Calculated properties

Task: estimate the PET-MAD-S 1.6+D3(BJ) (machine-learned potential) result for Ag3Cu5O4 [Cm] (+0.8% uniaxial strain along [001]).
Answer: volume 14 Å³ per atom

Task: estimate the SevenNet-0 (machine-learned potential) result for chalcopyrite MgSiSb2.
Answer: volume 31 Å³ per atom